Within PBEsol, VZrSi4 [F222] is found to have a density of electronic states g(E) within roughly 0.2 eV on either side of the Fermi level of 0.299 states/eV per atom. Within PBEsol, Co5NbTa2Ti2 [P4/mmm] (-3% (110) biaxial strain) is found to have a density of electronic states g(E) within roughly 0.2 eV on either side of the Fermi level of 1.156 states/eV per atom and a mean in-plane stress (negative in compression) of -7.117 GPa. Within PBE, L10 ZnPd (under uniaxial strain of +1% in the [100] direction) is found to have a density of electronic states g(E) within roughly 0.2 eV on either side of the Fermi level of 0.236 states/eV per atom, a mean Fermi speed of 10.06 10⁵ m/s, an E(ε) − E(0) of 0.626 meV/atom and a uniaxial normal stress (compression negative) of 1.286 GPa. Within rVV10, BiSnF [P-6m2] is found to have a density of electronic states g(E) within roughly 0.2 eV on either side of the Fermi level of 0.500 states/eV per atom and a mean Fermi speed of 7.035 10⁵ m/s. Within PBE, AlAgCo [P3m1] is found to have a density of electronic states g(E) within roughly 0.2 eV on either side of the Fermi level of 0.747 states/eV per atom, a mean Fermi speed of 3.134 10⁵ m/s, a spin polarisation in the vicinity of the Fermi level of -47.47 % and a largest local magnetic moment (spin contribution) of 1.170 μB. CuSbTe2 [R3m] (at 2 GPa) was studied in PBE, where its density of electronic states g(E) within roughly 0.2 eV on either side of the Fermi level equals 0.415 states/eV per atom and its mean Fermi speed equals 4.134 10⁵ m/s. ilmenite-type MnSnO3 was studied in LDA (remark: not the ground state; doubtful), where its density of electronic states g(E) within roughly 0.2 eV on either side of the Fermi level equals 0.056 states/eV per atom and its spin polarisation in the vicinity of the Fermi level equals 82.15 %. Within TPSS, B2 AgMg (+1.5% (001) biaxial strain) is found to have a density of electronic states g(E) within roughly 0.2 eV on either side of the Fermi level of 0.279 states/eV per atom, a mean Fermi speed of 12.59 10⁵ m/s, an E(ε) − E(0) of 1.295 meV/atom and a mean in-plane stress (negative in compression) of 1.036 GPa. rock salt neodymium monosulfide (-1% (001) biaxial strain) was studied in PBEsol, where its density of electronic states g(E) within roughly 0.2 eV on either side of the Fermi level equals 7.116 states/eV per atom, its mean Fermi speed equals 0.387 10⁵ m/s, its spin polarisation in the vicinity of the Fermi level equals 96.11 % and its largest local magnetic moment (spin contribution) equals 3.411 μB. Ti3Hf2CN4 [R3m] (-3% (0001) biaxial strain) was studied in r2SCAN, where its density of electronic states g(E) within roughly 0.2 eV on either side of the Fermi level equals 0.334 states/eV per atom. Within PW91, NbHfCN [P3m1] (same cell size and shape as HfZrCN) is found to have a density of electronic states g(E) within roughly 0.2 eV on either side of the Fermi level of 0.177 states/eV per atom and a mean Fermi speed of 4.349 10⁵ m/s. Within PBEsol, Pt3ZrSi3Ge [Pm] (+2% (001) biaxial strain) is found to have a density of electronic states g(E) within roughly 0.2 eV on either side of the Fermi level of 0.392 states/eV per atom, an E(ε) − E(0) of 7.024 meV/atom and a mean in-plane stress (negative in compression) of 3.616 GPa. Within r²SCAN+D3(BJ), InGaPSb [P3m1] (-1% biaxial strain in the (0001) plane) is found to have a density of electronic states g(E) within roughly 0.2 eV on either side of the Fermi level of 0.132 states/eV per atom. CrB [Cmcm] (+2% uniaxial strain along [010]) was studied in r2SCAN, where its density of electronic states g(E) within roughly 0.2 eV on either side of the Fermi level equals 0.615 states/eV per atom, its mean Fermi speed equals 3.579 10⁵ m/s, its E(ε) − E(0) equals 5.620 meV/atom and its uniaxial normal stress (compression negative) equals 10.55 GPa. Hf6CN3 [Pm] (+1.5% (100) biaxial strain) was studied in RPBE, where its density of electronic states g(E) within roughly 0.2 eV on either side of the Fermi level equals 0.460 states/eV per atom. Within PBEsol, MgSiAs2 (magnesium silicon arsenide) [R-3m] is found to have a density of electronic states g(E) within roughly 0.2 eV on either side of the Fermi level of 0.410 states/eV per atom and a mean Fermi speed of 6.436 10⁵ m/s.